Calculated properties

At the DD-PBE0 on HSE06 geometries level, interstitial Au in diamond cubic Si in Fd-3m (charge 0, spin 1/2, about Td symmetry, nucleus: Si with 4 Si at 2.36 Å, 4.7 Å from the atom with the most spin, mean of 4 alike) (remark: this charge is never the stable one; probably depends on the cell's size) shows a net unpaired spin inside the atomic Voronoi polyhedron of 0.003 electrons.